Simulation summary

Within optB86b-vdW on r²SCAN geometries, potassium substituting for silicon (KSi) in orthorhombic IrSi [Pnma] (remark: not checked against measurements; may not be converged with the cell's size) is found to have a solution energy of K relative to bulk K and bulk Si of 5.66 eV.

the reaction Co(Me-amd)2* → Co(CH3NC(CH2)NCH3)(Me-amd)* + H* on Si-terminated CoSi2(111) precovered with 8.1 Cl per nm² (1.49 nm² cell, Me-amd: N,N'-dimethylacetamidinate) was studied in harmonic transition-state theory on r²SCAN+rVV10//rev-vdW-DF2 (remark: the same calculation in rev-vdW-DF2 missed its lab check on clean surfaces' barriers; the surface itself rearranges; includes a transfer of charge that depends on the cell, and is probably overstated; may be too fast, as any rise to the separated fragments isn't counted; may be bound too weakly, as this method favours another spin), where its 200 °C forward rate constant, log10(k/s⁻¹) equals -16.8, its 300 °C forward rate constant, log10(k/s⁻¹) equals -11.9 and its 400 °C forward rate constant, log10(k/s⁻¹) equals -8.4.

Within PBEsol, a (101) superlattice of rutile TiO2 and ZrO2 (3 and 1 cation planes in turn, stress-free, space group P21/c) (remark: not checked against measurements; the rutile cell can't hold a distortion that may lower it) is found to have a lowest Γ-point optical phonon frequency (48-atom cell, no LO-TO splitting) of 20 cm^-1 and a maximum optical phonon frequency at Γ (48-atom cell, LO–TO splitting neglected) of 790 cm^-1.

Rhenium substituting for boron (ReB) in monoclinic Al7BN8 [Cm] (an ordered alloy) was studied in r2SCAN (remark: this charge state isn't settled), where its nearest-neighbour Re–N distance, charge state -1 equals 2.10 angstrom and its off-center displacement of Re (charge state -1) equals 0.48 angstrom.